formula, space group, functional, computed E_g^dir [eV]
ordered Ba₀.₂₅Sr₀.₇₅O₂, Fmmm, GW (G₀W₀@r²SCAN), 5.033